Computed values

1. Zr2OsCo3 (space group R-3m): MACE-MPA-0 (machine-learned potential) bulk modulus 189 GPa
2. monoclinic ordered PdGe0.25Si0.75 (space group Pm): PET-OMat-S (machine-learned potential) bulk modulus 137 GPa
3. hexagonal CN4Nb4Ta (space group P-6m2): PET-OMAD-S (machine-learned potential) bulk modulus 293 GPa
4. tetragonal CuTa (space group P4/mmm): GGA-PBE bulk modulus 177 GPa
5. orthorhombic Br2HNaZn (space group Pmmm), at 5 GPa: GGA-PBE bulk modulus 55 GPa
6. trigonal AlInN3Sc (space group P3m1): PET-MAD-S 1.6 (machine-learned potential) bulk modulus 217 GPa
7. SnSi11 (space group R3): LDA bulk modulus 90 GPa
8. perovskite-type BRh3Y: GGA-PBEsol bulk modulus 203 GPa